{"compound": "Si-I", "system": "C-Sb pair (C_Si–Sb_Si), charge 0, spin 1/2, about C3v symmetry, nucleus: Si with 4 Si at 2.35 to 2.37 Å, 3.49 Å from the atom with the most spin, mean of 3 alike", "method": "PBEsol on HSE06 geometries", "remark": "the isotropic part lacks core polarization", "isotropic hyperfine interaction with the ²⁹Si nucleus [MHz]": -10.1, "anisotropic part b of the silicon-29 hyperfine interaction (where A∥ = a + 2b) [MHz]": -0.69}
{"compound": "4H-SiC", "space_group": "P63mc", "system": "B on C's site next to interstitial F, 4H polytype, charge +1, spin 1/2, on the quasi-cubic site of C, about Cs symmetry, nucleus: Si with 3 C at 1.87 to 1.90 Å and 1 B at 1.92 Å, 1.92 Å from the atom with the most spin, mean of 2 alike", "method": "r²SCAN on HSE06 geometries", "remark": "the isotropic part lacks core polarization", "isotropic hyperfine interaction with the ²⁹Si nucleus [MHz]": 14.2, "anisotropic part b of the silicon-29 hyperfine interaction (where A∥ = a + 2b) [MHz]": -2.74}
{"compound": "β-Si₃N₄", "space_group": "P6₃/m, No. 176", "system": "C-H pair (C_N–Hᵢ), charge -1, spin 1/2, on the N site with 3 Si at a mean 1.74 Å, about Cs symmetry, nucleus: Si with 4 N at 1.71 to 1.73 Å, 3.11 Å from the atom with the most spin, mean of 2 alike", "method": "DD-PBE0 on HSE06 geometries", "remark": "this charge is never the stable one; the isotropic part lacks core polarization", "isotropic hyperfine interaction with the ²⁹Si nucleus [MHz]": -89.5, "anisotropic part b of the silicon-29 hyperfine interaction (where A∥ = a + 2b) [MHz]": -3.97}